DFT results

1. Ga$_3$Al$_3$Sb$_2$PAs$_3$ (#8), (010) slab, 12.3-Å-thick slab: DFT (r2SCAN) ionization energy 5.18 eV
2. InGaAl3P5 (R3m, rhombohedral): DFT (r2SCAN) volume 21.4 Å³ per atom
3. ZnMn$_2$SnO$_6$ (#146), neutral vacant manganese site (Vac$_{\mathrm{Mn}}$) (site 1 of 2), 40-atom supercell: DFT (r2SCAN) calculated widest gap near the Fermi level 0.283 eV, calculated gap between filled and empty levels 0.000 eV
4. InAl$_2$As$_3$ (#9), (010) slab, 12.3-Å-thick slab: DFT-PBEsol surface energy 0.68 J/m²
5. NiCu6 (P-1): r2SCAN+rVV10 density of states within about 0.4 eV of the Fermi level 0.449 states/eV per atom
6. Fe$_4$Pt$_3$Pd (#123), neutral vacant palladium site (Vac$_{\mathrm{Pd}}$), 32-atom supercell: DFT-PBEsol mean outward shift of the defect site's first shell of neighbours -0.043 Å, largest shift of a host atom 0.059 Å
7. GaAlPSb (#156), neutral aluminum antisite on the gallium site (Al$_{\mathrm{Ga}}$) (site 3 of 3), 48-atom supercell: hybrid DFT (HSE06) calculated widest gap near the Fermi level 0.262 eV, calculated gap between filled and empty levels 0.262 eV
8. Mo$_2$Co$_3$RhCu$_2$ (#21): DFT-PBEsol (remark: doubtful: it relaxed to a cell whose proportions differ from the given one's by over 8%) formation energy 0.02 eV per atom
9. SrInBi$_2$ (#123), neutral strontium self-interstitial (Sr$_{\mathrm{i}}$), 32-atom host supercell, chemical potentials taken from the elemental phases: DFT-PBEsol formation energy -0.14 eV
10. HfGeSe (P4/nmm), (100) surface, 3.7 Å film: r2SCAN+D3(BJ)-ATM work function 4.48 eV
11. Ta$_7$Mo (#65), tantalum-site hafnium (Hf$_{\mathrm{Ta}}$) (next to 8 Ta), 7.14% Hf doping: DFT (r2SCAN) lattice constant a 6.625 Å, lattice constant b 13.15 Å, lattice constant c 3.289 Å, mean distance from the doped site to its 8 nearest neighbours 2.902 Å, change in volume per atom 1.318 %
12. Ta2CrFe (Fm-3m), neutral Ta vacancy, 32-atom cell: mTASK (remark: doubtful) net spin moment of the cell 20.96 μB
13. Ag2In (P-6m2), Zn substituting for In (site 1 of 3), 1 in 16: DFT-PBEsol (remark: doubtful) density of states within about 0.4 eV of the Fermi level 0.250 states/eV per atom
14. iridium trioxide (#167), (11$\bar{2}$0) slab, 9.6-Å-thick slab: DFT-PBEsol surface energy 0.95 J/m²
15. rutile GeO2 (P42/mnm), Ir substituting for Ge, 1 in 8: PBEsol+SOC (remark: doubtful: the moment doesn't fit the electron count, so bands are partly filled on this k-mesh) net spin moment of the cell 0.683 μB, largest spin moment on one atom 0.414 μB, largest orbital moment on one atom, in size 0.227 μB
16. Zr$_2$Nb$_2$CN$_3$ (#160): r2SCAN+D3(BJ)-ATM formation energy -1.44 eV per atom